| compound | symmetry | case | method | remark | result |
|---|---|---|---|---|---|
| AuAl2 | Fm-3m | O trapped at a vacancy of Al, O next to 3 Al, one Au atom moved from its own site to a site of Al, including the vacancy's formation, O taken from O2 gas, removed Al referred to the pure element | RPBE on rescaled r2SCAN geometries | not checked against measurements | solution energy (without zero-point energy) -0.78 eV; solution energy (with zero-point energy from r2SCAN) -0.76 eV |
| an extra Ru atom in amorphous Ta3N5 | - | charge +1, Fermi level at mid-gap, mean over cells' lowest sites | HSE06 on r2SCAN geometries | not checked against measurements; a learned potential made the glass; charge or spin leaves the guest in some cells; the glass settled further in some cells | solution energy (against a free Ru atom) -5.79 eV |
| interstitial Cu in amorphous Ta3N5 | - | charge q = +2, EF − E_VBM = Eg/2, mean of the per-cell minimum-energy sites | PBEsol on r2SCAN geometries | not checked against measurements; a learned potential made the glass | solution energy (against bulk Cu) 0.01 eV; solution energy (against a free Cu atom) -4.07 eV |
| nickel monoaluminide (NiAl) | Pm-3m | Ag_Al center | DFT (r2SCAN) | not checked against measurements | solution energy (against bulk Ag and bulk Al) 1.95 eV |
| interstitial K atom in porous organosilicate glass (SiCOH) with two methyls per three Si atoms | - | charge state q = 0, lowest-energy site per supercell, averaged over supercells | DFT (r2SCAN) | not checked against measurements; the glass is a bond-switching model; charge or spin leaves the guest in some cells | solution energy (against bulk K) 0.45 eV; solution energy (against a free K atom) -0.40 eV |
| iridium (Ir) | Fm-3m | bound vacancy–nitrogen pair, N neighboring 3 Ir, incl. vacancy formation, μ_N from N2(g) | DFT (r2SCAN) | not checked against measurements | solution energy (without zero-point energy) 3.78 eV; solution energy (with zero-point energy) 3.79 eV |
| interstitial Ru in amorphous La2Si2O7 | - | charge q = +1, EF − E_VBM = Eg/2, mean of the per-cell minimum-energy sites | r2SCAN+rVV10 on r2SCAN geometries | not checked against measurements; a learned potential made the glass | solution energy (against bulk Ru) 2.81 eV; solution energy (against a free Ru atom) -3.86 eV |
| Si44N62H26 model of a-SiN:H with 20% hydrogen content | - | one CO molecule, most favorable site in one cell, center to nearest glass atom 2.11 Å before insertion, shortest contact after insertion 2.05 Å for C–H | r2SCAN on r2SCAN+rVV10 geometries | not checked against measurements; the glass is a bond-switching model; for the intact gas, which may also react with the glass | solution energy (from the free gas, negative if bound) 0.61 eV |